Simulation summary

DFT (r2SCAN) predicts that Rh$_3$TaTi$_4$ (P4/mmm) (remark: without LO-TO splitting) has a top optical phonon of 288 cm⁻¹.
SevenNet-0 (machine-learned potential) gives N$_2$TaTi (P31m) (remark: without LO-TO splitting) a top optical phonon of 616 cm⁻¹.
DFT (PBEsol) gives GeSSc$_2$ (I$\bar{4}$2d) (remark: without LO-TO splitting) a top optical phonon of 314 cm⁻¹.
DFT (PBEsol) predicts that Ca$_2$ClInO$_3$ (P4/nmm) (remark: without LO-TO splitting) has a top optical phonon of 685 cm⁻¹.
PET-OMAD-S (machine-learned potential) predicts that K2MgHfTe4 (I-42m) (remark: without LO-TO splitting) has a top optical phonon of 251 cm⁻¹.
hybrid DFT (HSE06) gives ordered VCoSi$_{0.25}$Ge$_{0.75}$ (P$\bar{4}$3m) (at a pressure of 16 GPa) (remark: without LO-TO splitting) a top optical phonon of 441 cm⁻¹.
DFT (r2SCAN) predicts that Sc2GaAlN4 (P3m1) (remark: without LO-TO splitting) has a top optical phonon of 762 cm⁻¹.
DFT (PBEsol) predicts that La2Pd2O5 (P42/m) (remark: without LO-TO splitting) has a top optical phonon of 556 cm⁻¹.